First-principles data

Compound & Symmetry & Case & Theory & Result \\
\hline
NaAlSe2 & I-42d & - & PBEsol+D3 & orientationally averaged effective hole mass (harmonic average) 0.585 mₑ \\
TaWSi$_4$(110) slab & P4/mmm, #123 & t$_{film}$ = 11.4 Å & HSE06 hybrid DFT & work function φ 4.17 eV \\
CsNaTiO3 & Cmcm & Br substituting for O (6-fold site), 1 in 24 & DFT (PBEsol) & total magnetization of the cell 1 μB; largest single-site spin moment (m$_{max}$) 0.487 μB \\
ordered YbNi$_2$As$_{1.5}$P$_{0.5}$ & Amm2, #38 & - & HSE06 hybrid DFT & N(E) within ~0.4 eV of E$_F$ 0.352 states/eV per atom; mixing enthalpy with respect to I4/mmm YbNi$_2$P$_2$ and I4/mmm YbNi$_2$As$_2$ 0.346 meV/atom \\